Computed values

compound & symmetry & system & method & remark & result \\
\hline
H-terminated Si(001)-(2×1) under −1.5% biaxial strain & - & reaction SiCl2(g) + H* → SiHCl2* (insertion in a surface bond) at a surface Si atom, 2.29 nm² surface cell & rev-vdW-DF2//r²SCAN+rVV10 & not checked against measurements & E_ads before reaction (negative = bound) -0.51 eV; reaction energy relative to the separated reactants -1.72 eV \\
CO adsorbed on the Rh(111) surface precovered with 4.0 × 10^14 I atoms/cm² & - & surface cell area 1.01 nm² & r²SCAN+rVV10//rev-vdW-DF2 & the same calculation in rev-vdW-DF2 missed its lab check on clean surfaces; the slab's lower magnetic state isn't used & ΔE_ads (negative for stable adsorption) -2.12 eV; change in adsorption energy relative to the clean surface (positive = weaker binding) 0.18 eV \\
gas-phase reaction SiCl3OCH3 → SiCl3OCH2 + H & - & - & a collision-limit estimate on PBE0-D3(BJ) with Lindemann falloff & not checked against measurements & log10 of an upper bound on the rate constant in s⁻¹ at 300 °C, in 100 Pa of N2 -18.8 \\
TiZrPb2O6 & R3m & vanadium at the zirconium position & r2SCAN & - & closest vanadium–oxygen distance, charge state -2 2.08 angstrom; off-centre displacement of the V atom at charge -2 0.14 angstrom \\
the reaction CH3NH* → CH3* + NH* on Al-terminated Al3Ti(110) & - & - & RPBE//rev-vdW-DF2 & - & activation barrier relative to the adsorbed reactant 1.87 eV \\
zb-GaN:Zn,Nb with Zn on 33.3% and Nb on 16.7% of cation sites & - & σ = 0, single SQS configuration, Ga24Zn16Nb8N48 & HSE06 on r²SCAN+rVV10 geometries & not checked against measurements & energy referenced to the wurtzite polymorph 37.4 meV per formula unit \\
bare Mo(110) & - & surface Mo atom (bonded to 10 Mo, and to 2 O of the adsorbate; 0.1 Å above the adsorbate-free surface's top heavy atom) beside intact adsorbed hexafluoroacetylacetone (enol), coverage 0.89 per nm² & RPBE ΔSCF on r²SCAN+rVV10 geometries & its lab check passed, but had no case like this & binding energy Eb of the molybdenum 3d5/2 level with respect to the Fermi energy after calibration to one experimental line 227.99 eV; Mo 3d5/2 relative binding energy (substrate line set to zero) 0.10 eV \\
regular Ga-O bond near the interface of Al2O3 on Ga-terminated GaAs(001) & - & 0.6 Å into the amorphous Al2O3 from interface 1, the upper cation-terminated (001) face of GaAs against Al2O3, total charge 0, reaction: Ga-O + H2 → Ga-H + H-O & r²SCAN+rVV10 & one path at one site in one model; not checked against measurements & EIS relative to neutral site + H2(g) 0.50 eV; ETS − E(site⁰) − E(H2, gas) 1.42 eV; ΔEFS vs. neutral site + H2(g) 1.02 eV \\
amorphous SiO2 surface with an OH density of 4.1 nm⁻² & - & inhibitor layer of methanesulfonic acid (bound by MeSO3H + OH* → CH3SO3* + H2O), 1.45 nm² supercell & rev-vdW-DF2//r²SCAN+rVV10 & r2SCAN+rVV10 missed its lab check on layers' densities and losses; one patch of a glass that a learned potential made; the slab has a lower form & saturation coverage θ_sat (filled until no sites remain or further molecules gain over 0.7 eV less than the first) 3.4 molecules per nm² \\
clean (101)-oriented anatase-type TiO2 surface & - & surface O atom (bonded to 2 Ti, and to Si of the adsorbate; level with the adsorbate-free surface's top heavy atom) beside reacted SiMe3Cl (split into C3H9Si (on O) and Cl (on Ti)), adsorbate coverage of 0.86 per nm² & HSE06 ΔSCF on r²SCAN+rVV10 geometries & its lab check passed, but had no case like this; other products may be lower & BE(O 1s) relative to E_vac of the surface prior to adsorption (single-line experimental calibration) 536.79 eV; O 1s relative binding energy (substrate line set to zero) 1.14 eV \\
amorphous In-Ga-Zn oxide (In:Ga:Zn = 5:1:3) & - & Ga atom (bonded to 4 O; 3.72 Å from the defect) at an O vacancy (charge 0; the missing O was bonded to 2 In, 1 Ga and 1 Zn; nearest metals Ga at 1.7 Å, Zn at 1.7 Å, In at 2.5 Å, In at 3.0 Å and Ga at 3.5 Å) & r2SCAN & not checked against measurements; a learned potential made the glass; with the core hole its sign may differ & initial-state Ga 1s binding energy relative to the average for gallium in the defect-free film -0.21 eV; initial-state Ga 1s core-level shift (CLS) from the same atom's binding energy in the pristine structure -0.16 eV \\
amorphous InGaZnO4 & - & O atom (bonded to 1 Ga and 2 Zn; 3.58 Å from the defect) at interstitial H (charge +1; as a hydroxyl; nearest metals Zn at 2.3 Å, Zn at 2.5 Å, In at 2.5 Å, In at 2.6 Å and In at 2.8 Å) & LAK on r²SCAN geometries & such values missed their lab check; a learned potential made the glass & C_Q (e²qQ/h) of ¹⁷O 4.22 MHz \\
Cu & Fm-3m & stretched along [111] with all other stress components relaxed to a constant 2 GPa hydrostatic tension, stress and strain in excess of their hydrostatic values & r2SCAN & - & lowest phonon frequency at 10% tensile strain (small-supercell wavevectors, translational modes excluded, negative if imaginary) 2.02 THz \\
W & Pm-3n & interstitial O, under 1 bar of O2, if no compound forms & PBEsol on rescaled r²SCAN geometries & the same calculation in r2SCAN missed its lab check on heats of solution; beyond the dilute limit, so only a formal value & log10 of the oxygen solubility (atoms per host atom) at 100 °C 2.6; log10 of the oxygen solubility (atoms per host atom) at 400 °C -0.8 \\
gas-phase dissociative electron attachment e⁻ + MoMe → Mo + CH3⁻ & - & - & B2GP-PLYP-D3(BJ)//ωB97X-D3(BJ) & not checked against measurements & thermodynamic threshold energy at 0 K 2.15 eV \\
polar Pca2₁ phase of ZrO2 with 6.25 cat.% Be and compensating vacancies on 3.12% of O sites & - & σ = 0, single SQS configuration, Zr30Be2O62 & r2SCAN & not checked against measurements & lattice parameter a 5.281 angstrom; b lattice parameter 5.068 angstrom; c 5.111 angstrom \\
β-Si3N4(0001) surface with OH and NH densities of 6.0 and 6.0 nm⁻², respectively & - & reaction O-H* + Ru(acac)2(CO)2 → O-Ru(acac)(CO)2* + Hacac (Ru(acac)2(CO)2 = bis(acetylacetonato)dicarbonylruthenium), 1.50 nm² supercell, gas pressure 10 Pa & transition-state theory on r²SCAN+rVV10 & this method missed its lab check on sticking probabilities; the saddle may be that of another motion; the slab has a lower form & lg(r_net / s⁻¹) per site, competing pathways excluded, T = 150 °C -7.4; lg(r_net / s⁻¹) per site, competing pathways excluded, T = 250 °C -6.0; lg(r_net / s⁻¹) per site, competing pathways excluded, T = 350 °C -5.4; lg(r_net / s⁻¹) per site, competing pathways excluded, T = 450 °C -5.0 \\
CuAu-I ordered GaInAs2 & - & interstitial lanthanum (La_i) diffusion, an ordered alloy, path: the lowest for long-range travel within one plane, charge +3 & PBEsol & not checked against measurements & Em 0.79 eV \\
pristine Ru(0001) & - & band of the bend of CH bonded to two C and Ru (mixed with the C-C stretch of CH bonded to two C and Ru; the 2nd highest in wavenumber of 7 such; one mode per cell) at the reacting site after the step aniline → NHPh* + H* (aniline dissociates at a bond to H), cell area 1.0 nm² & rev-vdW-DF2 & not checked against measurements; the product may have lower forms & surface-normal component of the infrared intensity per cell 0.0 km/mol \\
gaseous Hf(NMe2)(OH)3 & - & name: (dimethylamido)trihydroxohafnium & binary-encounter-Bethe (BEB) theory on Hartree-Fock orbitals with an ωB97M-V threshold & not checked against measurements; Hartree-Fock's electronic state may differ from DFT's & total electron impact ionisation cross-section at 8 eV 0.00174 Å²; total electron impact ionisation cross-section at 10 eV 0.397 Å²; total electron impact ionisation cross-section at 12 eV 0.771 Å²; total electron impact ionisation cross-section at 15 eV 2.01 Å²; total electron impact ionisation cross-section at 20 eV 5.36 Å²; total electron impact ionisation cross-section at 30 eV 10.7 Å² \\
amorphous 1:3:2 indium-gallium-zinc oxide & - & O atom (bonded to 1 In, 2 Ga and 1 Zn at 1.88 to 2.37 Å), non-defective cell, melt-quench realization 5 & HSE06 on r²SCAN geometries & such values missed their lab check; a learned potential made the glass & C_Q (e²qQ/h) of ¹⁷O 3.98 MHz \\
bis(1-dimethylamino-2-propoxo)nickel adsorbed on hydroxylated α-Al2O3(0001), with 15.3 bridging OH per nm² & - & adsorbed without dissociation, 0.73/nm² & HSE06-D3//r²SCAN+rVV10 & not checked against measurements & binding energy to the surface (negative if bound) -1.46 eV \\
free pair of neutral hydrogen and carbon atoms & - & lowest electronic state found, head-on collision, vs. center-of-mass energy & scalar-relativistic Hartree-Fock & not checked against measurements & r_min(E = 1000 eV) 0.0628 angstrom \\
Cd-doped orthorhombic Pbcn HfO2 with 3.12% of cation sites doped and charge-compensating O vacancies on 1.56% of O sites & - & σ = 0, single SQS configuration, Hf31CdO63 & HSE06 on r²SCAN+rVV10 geometries & not checked against measurements & energy relative to the polar o-phase (Pca2_1) 17.1 meV per formula unit \\
an O vacancy with added 2 H near the interface of amorphous Al2O3 on amorphous InGaZn4O7 & - & 0.1 Å into the amorphous Al2O3 from interface 1 & HSE06 & one site in one model; a nearby site is lower; a lower state of another sort isn't counted; a lower structure may be missing; the passivant doesn't stay bonded at the defect; not checked against measurements & energy released on binding 2 free H atoms, for EF = E_VBM of amorphous InGaZn4O7 8.82 eV; energy required to remove 2 H as free atoms, with EF at the mid-gap of amorphous InGaZn4O7 6.35 eV \\
elementary step CH3CHCH* → CH3CCH* + H* on the Ni-terminated (100) surface of δ-Ni2Si (axes b < a < c) & - & - & optB88-vdW//rev-vdW-DF2 & not checked against measurements & reaction energy for separately adsorbed reactants and products 0.49 eV \\
[RuO2F(OH)(H2O)]⁰(aq) & - & trigonal bipyramidal, triplet & ωB97M-V/SMD//B3LYP-D4 with no outer waters & - & atomic spin population of ruthenium 0.94 \\
gas-phase ionizing electron–OCH2CF3 collision yielding O + CF3CH2⁺ + 2e with the ion in a rearranged structure & - & parent molecule: 2,2,2-trifluoroethoxyl radical & ωB97M-V//ωB97X-D3(BJ) & not checked against measurements & thermodynamic threshold energy at 0 K 12.82 eV \\
(2×1) reconstruction of clean Ge(001) & - & band of the Ge-H stretch of GeH bonded to three Ge (one mode per cell) at the reacting site after the step Si2H6(g) → Si2H5* + H* (at neighbouring atoms of two dimers in one row (bare Ge and bare Ge)), cell area 2.6 nm² & r²SCAN+rVV10 & the product may have lower forms & wave number (harmonic) 2025 cm⁻¹; ν_anh (Morse estimate) 1943 cm⁻¹; harmonic band position after H → D exchange 1441 cm⁻¹ \\
thermal ALD cycle WF6 → purge → SiH4 → purge → H2 → purge for WSi2 on Si-terminated WSi2(112) of the tetragonal phase & - & doses: 10 Pa for 2 s then 100 Pa for 10 s then 100 Pa for 10 s, with 5 s purges & a mean-field microkinetic model on RPBE//rev-vdW-DF2 (worse than guessing on published processes) & this model missed its lab check; some by-products' volatility is assumed; saturation is unsure, as dense layers rebuild the surface; no growth of WSi2; that may be false, as this functional puts deposition too far uphill; not yet steady & net growth per cycle (GPC) of Si at 100 °C 0.00 atoms/nm²; net growth per cycle (GPC) of W at 100 °C 0.00 atoms/nm²; net growth per cycle (GPC) of Si at 200 °C -0.012 atoms/nm²; net growth per cycle (GPC) of W at 200 °C 0.00 atoms/nm²; net growth per cycle (GPC) of Si at 300 °C -0.13 atoms/nm²; net growth per cycle (GPC) of W at 300 °C 0.053 atoms/nm² \\
gaseous SrI & - & name: strontium monoiodide & ωB97M-V//ωB97X-D3(BJ) & - & Sr 5s character of the excess-electron orbital in the relaxed anion 86 %; contribution from outside the free atoms' occupied shells to the extra electron's orbital in the optimised anion 8 %; root-mean-square radius of the excess electron's orbital at the optimized anion geometry 2.9 angstrom \\
cyclopentadienyl (Cp) adlayer on Co/Si-terminated CoSi(100) & - & surface cell area 1.56 nm² & r²SCAN+rVV10//rev-vdW-DF2 & not checked against measurements; the slab's lower magnetic state isn't used & mean energy of formation per adsorbate from CH4(g) and H2(g) at 5.1 per nm² 6.66 eV \\